Compound, Method, Result
O2 on the oxygen-precovered (110) surface of tantalum (1/4 monolayer O), the mean of r²SCAN and BEEF-vdW, "activation energy for O2 dissociation 0.00 eV; E_ads(O2, dissociative) -9.34 eV; Φ before O2 adsorption 4.60 eV"
"Si⁰–Si²⁺–O diffusion pathway for fluorine in the -1 charge state at the interface between (001) silicon and SiO2 (model A, entry 22: Si–Si = 2.38 Å, Si–O–Si = 139°)", "HSE06 (CP2K, on relaxed structures, arrangements: 3, mesh: 1, relaxer: hse06, test path: True)", migration barrier 0.25 eV